Calculated properties

Ag2InSn (P3m1), +2% biaxial strain in the (0001) plane by PBEsol → E_strain 4.042 meV per atom, mean in-plane normal stress in the tension-positive convention 1.586 GPa